Calculated properties

We ran transition-state theory on rev-vdW-DF2//r²SCAN+rVV10 on the reaction [C2H2N3]* + Mo(CO)6 → [C2H2N3]Mo(CO)5* + CO at a full inhibitor layer of 1,2,4-triazole (bound by triazole + OH* → C2H2N3* + H2O; 3.4 per nm²), less one molecule per cell, on amorphous SiO2 film surface with an areal OH density of 4.1/nm² (1.45 nm² cell, gas at 10 Pa) (remark: not checked against measurements; from a constrained structure, not a true saddle; one patch of a glass that a learned potential made; the slab has a lower form; with estimated vibrations) and found that its Arrhenius parameter Ea for the rate constant from the adsorbed state at 250 °C is 1.31 eV, its decadic logarithm of the rate coefficient in s⁻¹ for reaction out of the adsorbed state at 250 °C is -0.5, its log10 of the rate constant of the reverse reaction in s⁻¹ at 250 °C is 4.4 and its base-10 logarithm of the reactive sticking coefficient, 250 °C is -12.6.

We ran transition-state theory on optB88-vdW//r²SCAN+rVV10 on the reaction N-H* + Ru(EtCp)2 → N-Ru(EtCp)* + EtCpH (Ru(EtCp)2 = bis(ethylcyclopentadienyl)ruthenium) at a full inhibitor layer of acetic acid (bound by AcOH + NH2* → C2H3O2* + NH3; 4.3 per nm²), less one molecule per cell, on amorphous Si3N4, surface groups: 4.3 NH2/nm² + 4.3 NH/nm² (1.16 nm² cell, gas at 10 Pa) (remark: not checked against measurements; a spectator ligand has slipped on or left its metal; an unconfirmed saddle; its edge-sharing tetrahedra may be unusually reactive; one patch of a glass that a learned potential made; the slab has a lower form; with estimated vibrations) and found that its Arrhenius parameter Ea for the rate constant from the adsorbed state at 250 °C is 2.86 eV, its decadic logarithm of the rate coefficient in s⁻¹ for reaction out of the adsorbed state at 250 °C is -14.6, its log10 of the rate constant of the reverse reaction in s⁻¹ at 250 °C is 5.0 and its base-10 logarithm of the reactive sticking coefficient, 250 °C is -22.9.